Task: estimate the r2SCAN meta-GGA result for ZnSiN2 (P3m1) (at a pressure of 3 GPa).
Answer: mean atomic volume 10.3 Å^3/atom

Q: What does TPSSh give for cubic SrHfO3 (Pm-3m) (at a pressure of 10 GPa)?
A: The mean atomic volume is 13.2 Å^3/atom.

Task: estimate the r²SCAN+D3(BJ)-ATM result for AgGaGeSe4 (I-4) (uniaxial [100] strain of -1.2%).
Answer: mean atomic volume 24.9 Å^3/atom

Q: What does DFT (PBEsol) give for Ba2CN2I2 (C2/m)?
A: The mean atomic volume is 28.8 Å^3/atom.

Q: What does MACE-MPA-0 (machine-learned potential) give for In3AlS6 (R3)?
A: The mean atomic volume is 21.3 Å^3/atom.

Q: What does r2SCAN meta-GGA give for VFeCoGa (F-43m) (+0.8% biaxial strain in the (001) plane) (remark: doubtful)?
A: The mean atomic volume is 11.7 Å^3/atom.

Q: What does DFT-LDA give for Ag2GaBSe3S (P1)?
A: The mean atomic volume is 20.0 Å^3/atom.

Task: estimate the MACE-MPA-0 (machine-learned potential) result for BaPdNiSi (R3m).
Answer: mean atomic volume 21.9 Å^3/atom

Q: What does DFT-LDA give for MgNbOsGa (F-43m)?
A: The mean atomic volume is 14.9 Å^3/atom.

Q: What does HSE06 hybrid DFT give for Ni2InAuSn2 (P-4m2)?
A: The mean atomic volume is 18.8 Å^3/atom.

Q: What does PET-MAD-S 1.6 (machine-learned potential) give for B2NAs (P-4m2) (at a pressure of 5 GPa)?
A: The mean atomic volume is 9.4 Å^3/atom.

Q: What does HSE03 give for Mg2NiO3 (P-3m1)?
A: The mean atomic volume is 9.2 Å^3/atom.

Task: estimate the r2SCAN meta-GGA result for ordered CdS0.25Te0.75 (Pmm2).
Answer: mean atomic volume 32.5 Å^3/atom

Task: estimate the DFT (PBEsol) result for ScFe2In (Fm-3m).
Answer: mean atomic volume 15.1 Å^3/atom

Task: estimate the MACE-MPA-0 (machine-learned potential) result for MgLaYAl (F-43m).
Answer: mean atomic volume 27.0 Å^3/atom

Q: What does r2SCAN meta-GGA give for HfRuP (P-62m)?
A: The mean atomic volume is 14.9 Å^3/atom.